Simulation summary

TaMoN$_{2}$ in P3m1 by PBEsol => average DOS within approximately ±0.4 eV of the Fermi level 0.323 states/eV per atom
Ti$_{2}$SiGe in Pmma, Sb on the Si site, Sb doping level: 25% by LDA => average DOS within approximately ±0.4 eV of the Fermi level 0.722 states/eV per atom
Hf$_{2}$Zr$_{2}$CN$_{3}$ in R-3m, neutral C vacancy, 32-atom host supercell by PBEsol => average DOS within approximately ±0.4 eV of the Fermi level 0.286 states/eV per atom
TiCuAl$_{4}$ in Cmmm, neutral Al vacancy (site 3 of 5), 24-atom host supercell by PBEsol => average DOS within approximately ±0.4 eV of the Fermi level 0.437 states/eV per atom
Ti$_{6}$InSn in P-6m2 by PBE => average DOS within approximately ±0.4 eV of the Fermi level 1.171 states/eV per atom
Ta$_{3}$Nb$_{5}$N$_{8}$ in Pm, neutral N vacancy (site 3 of 4), 32-atom host supercell by LDA => average DOS within approximately ±0.4 eV of the Fermi level 0.279 states/eV per atom
PtNiSi$_{2}$ in Pmn2$_{1}$, neutral Pt vacancy, 32-atom host supercell by PBE => average DOS within approximately ±0.4 eV of the Fermi level 0.292 states/eV per atom
TiInO$_{3}$ in R3c by AM05 => average DOS within approximately ±0.4 eV of the Fermi level 0.414 states/eV per atom
TaSi$_{3}$Ge$_{4}$ in P-43m, Al on the Si site, Al doping level: 16.7% by r2SCAN (remark: doubtful) => average DOS within approximately ±0.4 eV of the Fermi level 0.214 states/eV per atom
AlBNSb in R3m by PBEsol => average DOS within approximately ±0.4 eV of the Fermi level 0.156 states/eV per atom
4Hc-TaSe2 in P63mc by PBE+D3(BJ) (remark: doubtful) => average DOS within approximately ±0.4 eV of the Fermi level 0.654 states/eV per atom
CoNiSi$_{4}$ in R-3m, Au on the Ni site, 1 of 4 replaced by r2SCAN => average DOS within approximately ±0.4 eV of the Fermi level 0.161 states/eV per atom
YNi$_{2}$Si$_{2}$ in I4/mmm, In on the Si site, 1 of 10 replaced by PW91 => average DOS within approximately ±0.4 eV of the Fermi level 0.582 states/eV per atom
TaWS$_{4}$ in P-3m1, neutral S-on-W antisite defect, 36-atom host supercell by PBE+D3(BJ) (remark: doubtful) => average DOS within approximately ±0.4 eV of the Fermi level 0.420 states/eV per atom
TiCo3Al2 in Pmma by PBE => average DOS within approximately ±0.4 eV of the Fermi level 0.507 states/eV per atom, spin polarisation in the vicinity of the Fermi level 30.59 %, largest local spin magnetic moment μ$_{spin}$ 0.460 Bohr magnetons
MoGeSi in Pmn2$_{1}$ by r2SCAN => average DOS within approximately ±0.4 eV of the Fermi level 0.105 states/eV per atom
half-Heusler LiInSn by LAK => average DOS within approximately ±0.4 eV of the Fermi level 0.070 states/eV per atom
ZrNb$_{3}$N$_{4}$ in Pm-3m by PBE => average DOS within approximately ±0.4 eV of the Fermi level 0.483 states/eV per atom
WTiSi$_{2}$ in Pmm2, neutral W vacancy, 32-atom host supercell by PBE => average DOS within approximately ±0.4 eV of the Fermi level 0.511 states/eV per atom
La$_{3}$ScGe$_{3}$ in P-6m2, Ti on the Sc site, 1 of 4 replaced by r2SCAN => average DOS within approximately ±0.4 eV of the Fermi level 0.493 states/eV per atom, spin polarisation in the vicinity of the Fermi level 17.99 %, net spin magnetization integrated over the cell 2.151 Bohr magnetons, largest local spin magnetic moment μ$_{spin}$ 1.197 Bohr magnetons
W$_{2}$MoGeSi$_{5}$ in Cm by PBE => average DOS within approximately ±0.4 eV of the Fermi level 0.158 states/eV per atom
SrCu2Sb2 in P4/nmm, neutral Sb vacancy (4-fold site), 30-atom cell by PBEsol => average DOS within approximately ±0.4 eV of the Fermi level 0.285 states/eV per atom
Au$_{2}$PbP$_{2}$ in Cmcm by PBEsol => average DOS within approximately ±0.4 eV of the Fermi level 0.313 states/eV per atom
Mg4P2Se in P4/mmm, Cl substituting for Se, 1 in 4 by PBEsol => average DOS within approximately ±0.4 eV of the Fermi level 0.338 states/eV per atom